{"compound": "gas-phase reaction SnHEt3 → SnEt3 + H", "method": "a collision-limit estimate on ωB97M(2)//PBE0-D3(BJ)", "remark": "not checked against measurements", "common logarithm of an upper bound on the high-pressure-limit rate constant in s⁻¹ at 200 °C": -18.8, "common logarithm of an upper bound on the high-pressure-limit rate constant in s⁻¹ at 300 °C": -12.7, "common logarithm of an upper bound on the high-pressure-limit rate constant in s⁻¹ at 400 °C": -8.4}
{"compound": "splitting of the Si–Si bond of the Si model cluster Si(SiH₃)F₂-SiH₃ by HF acting with HCl under aqueous conditions", "system": "3 more waters included explicitly, 1 mol dm⁻³ etchant with its components already associated, proceeds associatively", "method": "LC-ωPBE-D3(BJ)/SMD//B3LYP-D4", "remark": "this method missed its lab check", "ΔG‡ at 25 °C (maximum rise in G from the reactants or any prior minimum) [kJ mol⁻¹]": 123.1, "common logarithm of the transition-state theory (TST) rate per bond per second with 1 molar pre-associated etchant at 25 °C": -8.8}
{"compound": "outward O diffusion at Ta(110)", "system": "1.6 O/nm², subsurface (≤ 2.15 Å deep) → surface, most stable site of each", "method": "r²SCAN+rVV10 on rescaled rev-vdW-DF2 geometries", "overall barrier height excluding zero-point energy [eV]": 0.23}
{"compound": "LaAuAl", "space_group": "Pnma", "system": "r2SCAN structure, axes b < c < a", "method": "HSE06", "⟨vF⟩ [×10⁵ m/s]": 4.09}
{"compound": "RhCl(CO)₂ + CH₄ → RhH(CH₃)Cl(CO)₂ (gas phase, oxidative addition)", "method": "ωB97M-V//ωB97X-D3(BJ)", "Eckart κ(T) for the highest transition state at T = 100 °C": 1.5, "Eckart κ(T) for the highest transition state at T = 200 °C": 1.3, "Eckart κ(T) for the highest transition state at T = 300 °C": 1.2, "Eckart κ(T) for the highest transition state at T = 400 °C": 1.1}
{"compound": "NiCl2(10-14)", "system": "reaction Ni* + 2 Cl* + CH4(g) → Ni vacancy + NiCl(CH3)(g) + HCl(g) at a top Ni atom (originally bonded to 5 Cl), 1.44 nm² cell", "method": "r²SCAN+rVV10", "remark": "this method missed its lab check on which materials etch", "overall energy of reaction per atom etched [eV]": 5.29}
{"compound": "gaseous SeH(vinyl)", "system": "name: hydrido(vinyl)selenium", "method": "ωB97X-D3(BJ)", "ZPVE [eV]": 1.372, "lowest normal-mode frequency (harmonic) [cm^-1]": 216, "highest vibrational frequency in the harmonic approximation [cm^-1]": 3253}
{"compound": "Rh_3 on clean β-Si₃N₄(0001)", "system": "adsorbed without reacting with the surface", "method": "PBEsol", "remark": "the same calculation in r2SCAN+rVV10 missed its lab check; an atom lies within the surface; the surface is metastable, as it has a lower form", "energy of the heaped or upright form less the flat-lying form [eV]": 1.52}
{"compound": "gas-phase dissociation GaH2(NMe3)⁺ → GaH(NMe3) + H⁺", "method": "ωB97M-V//ωB97X-D3(BJ)", "remark": "not checked against measurements", "ΔE of dissociation at 0 K [eV]": 10.12}
{"compound": "fluorine-passivated Si(100)-2×1 surface with one fluorine atom on each dimer atom", "system": "etch step (*Ge)2(*GeF)SiF + HF(g) → (*Ge)(*GeF)SiF2 + *GeH (HF breaking the Si-Ge back bond; Ge in place of three of the site's Si neighbours), 1.18 nm² supercell", "method": "HSE06-D3(BJ)//r²SCAN+rVV10", "remark": "its k-points omit Γ, so the gap may be too wide", "computed energy gap Eg of the thin slab with its surface states prior to the reaction [eV]": 1.89, "highest occupied level of the slab relative to the vacuum level before reaction [eV]": -7.19, "E_LUMO − E_vac of the slab before reaction [eV]": -5.30, "computed transition-state bandgap of the thin slab with surface states [eV]": 1.75, "computed bandgap of the thin slab with surface states in the adsorbed-product configuration [eV]": 1.98}
{"compound": "Y/Ta co-doped tetragonal HfO₂ (P42/nmc) with 6.25% Y and 6.25% Ta on the cation sites", "system": "0 GPa, Hf₂₈Y₂Ta₂O₆₄ quasirandom supercell, single configuration", "method": "PBEsol", "remark": "the same calculation in r2SCAN+rVV10 missed its lab check; the tetragonal cell is distorted, and is tetragonal only on average; functionals disagree widely", "mean strain-clamped static permittivity, electronic plus ionic": 45.1, "lowest eigenvalue of the clamped static dielectric tensor": 21.5, "middle principal static relative permittivity at fixed strain": 52.4, "largest principal static εr at constant strain": 61.5}
{"compound": "bond cleavage in gaseous YCl₃(CO)⁻ yielding YCl₂(CO)⁻ and a neutral Cl atom", "method": "ωB97M-V//ωB97X-D3(BJ)", "remark": "not checked against measurements", "ΔE of dissociation at 0 K [eV]": 5.74}
{"compound": "crystalline Si₃Ge (P-4m2) with 2.5×10²⁰ cm⁻³ of Al impurities at 0.694% Si-site occupancy", "system": "ordered alloy, periodic array of neutral dopants, site beside 2 Si and 2 Ge, at the undoped r2SCAN lattice, site symmetry mm2, no spin-orbit coupling", "method": "LAK on r²SCAN geometries", "remark": "not checked against measurements; another form is close in energy, and other methods may prefer it", "E_VBM − EF (pristine host, rigid bands, equal hole concentration) [eV]": 0.143, "DOS(EF) of the pristine host under equivalent rigid-band hole doping [per eV per cm³]": 2.9e+21}
{"compound": "tungsten (W)", "space_group": "No. 229", "system": "freestanding [110]-oriented nanowire, 0.8 nm in diameter,, 14 atoms/cell", "method": "r²SCAN", "fraction of bulk bonds broken in the ideal cut (bond cutoff 3.3 Å) [%]": 37, "proportion of under-coordinated atoms in the unrelaxed, as-cut geometry [%]": 86}
{"compound": "Si dangling-bond centre with three Si neighbours near the interface of SiO₂ and Si₀.₇₅Ge₀.₂₅(001) strained to Si", "system": "0.8 Å into the Si0.75Ge0.25 from interface 2, total charge 0, reaction: Si-F + H2O → Si-OH + HF", "method": "r²SCAN", "remark": "one path at one site in one model; may include a change elsewhere in the stack; only H's modes are counted, with one too many at the saddle; not checked against measurements", "ZPE correction to the forward barrier (H) [eV]": -0.028, "zero-point correction to the forward migration or reaction barrier for ²H [eV]": -0.020, "ZPE correction to the reverse activation energy (H) [eV]": 0.019, "zero-point vibrational energy correction to the reverse activation barrier, deuterium isotope [eV]": 0.014, "ΔE_ZPE (reaction, H) [eV]": -0.047, "zero-point energy contribution to ΔE of reaction, with deuterium [eV]": -0.034}
{"compound": "platinum silicide (PtSi)", "space_group": "No. 62", "system": "freestanding 1.08 nm (010) film, 6 monolayers, 300 K, transport along [001]", "method": "PBEsol + non-self-consistent spin-orbit coupling on rescaled r²SCAN geometries", "remark": "not checked against measurements", "ballistic-limit G/W [G₀/nm]": 4.67, "Sharvin conductance per unit cross section GSh/A [×10¹⁵ S/m²]": 0.336, "specific ballistic conductance (G/A) divided by its bulk value": 0.861, "fraction of bulk conductivity at the same constant scattering time": 0.494}
{"compound": "CHF₃ adsorbed on amorphous Al₂O₃ with 7.2 F per nm²", "system": "molecularly adsorbed at 0.90 per nm²", "method": "r²SCAN+rVV10", "remark": "one small patch, and a learned potential made the glass; the surface is metastable, as it has a lower form", "length of the shortest adsorbate-to-surface F-Al bond [angstrom]": 2.02, "largest change in C–F bond distance upon adsorption [angstrom]": 0.108, "largest change in C–H bond distance upon adsorption [angstrom]": 0.001}
{"compound": "Rb", "space_group": "Im-3m", "system": "r2SCAN structure", "method": "HSE06", "⟨vF⟩ [×10⁵ m/s]": 8.39}
{"compound": "pair of neutral Ne and Bi atoms in vacuum", "system": "lowest-energy state found, with respect to the isolated atoms", "method": "scalar-relativistic ωB97M-V", "remark": "not checked against measurements; lacks spin-orbit coupling, which matters here", "V(r = 0.9 Å) [eV]": 173.8, "V(r = 1 Å) [eV]": 111.9, "V(r = 1.1 Å) [eV]": 71.52, "V(r = 1.2 Å) [eV]": 45.98, "V(r = 1.3 Å) [eV]": 29.89, "V(r = 1.4 Å) [eV]": 19.72}
{"compound": "gas-phase dissociative ionization e⁻ + HfMeCl → HfCl + CH3⁺ + 2 e⁻", "method": "ωB97M-V//ωB97X-D3(BJ)", "remark": "not checked against measurements", "Eth (thermochemical, 0 K) [eV]": 12.81}
{"compound": "gas-phase EI fragmentation SiCl₂(NCO) + e⁻ → [SiCl(NCO)]⁺ + Cl + 2e⁻", "method": "ωB97M-V//ωB97X-D3(BJ)", "remark": "not checked against measurements", "Eth (thermochemical, 0 K) [eV]": 12.11}
{"compound": "AlFI₂* → AlI₂* + F* on Al/Rh-terminated RhAl(110)", "method": "harmonic transition-state theory on r²SCAN+rVV10//rev-vdW-DF2", "remark": "the same calculation in rev-vdW-DF2 missed its lab check on barriers; a bond is so stretched that an adsorbate may be little more than its pieces; only an estimate, as no saddle converged", "log10 kf(200 °C) in s⁻¹": -3.4, "log10 kf(300 °C) in s⁻¹": -0.6, "log10 kf(400 °C) in s⁻¹": 1.3}
{"compound": "HfO₂/SiO₂ gate stack on Si(001)", "system": "Si atom (bonded to 4 Si at 2.34 to 2.35 Å; 2.7 Å from the defect's centre; 7.2 Å into the Si from the Si/SiO2 interface at the channel's lower face) at interstitial H (charge -1; 7.4 Å into the Si from the Si/SiO2 interface at the channel's lower face) in a stack", "method": "HSE06 ΔSCF", "remark": "atoms' shifts narrowly missed their lab check; one small model of the interface; the frozen core made Si's shifts 12% too large in test molecules", "Si 2p CLS vs. the average BE inside defect-free Si [eV]": -0.45}
{"compound": "body-centered cubic molybdenum", "system": "Heᵢ migration, path: the lowest for long-range travel", "method": "r²SCAN", "activation energy for migration [eV]": 0.07}